1. Cd2 Hg3 Se2 Te3 in No. 44: DFT (PBEsol) (remark: doubtful) G_VRH 13.93 GPa, Hill Young's modulus EH 37.85 GPa, VRH Poisson's ratio 0.359, speed of sound (longitudinal, polycrystalline) 2.994 km s⁻¹, vt (polycrystal) 1.404 km s⁻¹, Debye temperature derived from elastic moduli 148.0 K
2. romarchite (stannous oxide), sheet, 1-layer slab: DFT-LDA E_vac − E_VBM 5.77 eV [measured: SnO (P4/nmm): ionisation energy 4.65 eV (film, p-type, measured in air, photoelectron spectroscopy in air)]